According to r2SCAN+rVV10, the reaction SiHCl3(g) → SiHCl2* + Cl* (dissociative adsorption) at two neighbouring top atoms (bare Si and bare Si) on H-terminated Si(111) except at the reaction site (A = 1.15 nm² per surface cell) has a formed Si-Si bond length in the final state (FS) of 2.35 Å and a d(Cl-Si) of the new bond, product of 2.09 Å.

At the r2SCAN+rVV10 level, the reaction SiH2Cl* + H* → SiH2* + HCl(g) (elimination from an adsorbed fragment; the group's Cl leaves with the other site's H, and its Si atom bonds to that site) at two neighbouring atoms of a step's edge (Si-SiH2Cl and Si-H) on 4H-SiC(000-1) with bilayer-height steps and H termination away from the reaction site (A = 2.62 nm² per surface cell) shows a formed Si-Si bond length in the final state (FS) of 2.41 Å.

At the r2SCAN+rVV10 level, the reaction SiH2Cl2(g) → SiH2Cl* + Cl* (dissociative adsorption) at the two atoms of one dimer (bare Si and bare Si) on otherwise hydrogen-terminated silicon (001)-(2×1) with one germanium atom in the nearest equivalent top site not bonded to the reaction site (A = 2.36 nm² per surface cell) shows a formed Si-Si bond length in the final state (FS) of 2.35 Å and a d(Cl-Si) of the new bond, product of 2.08 Å.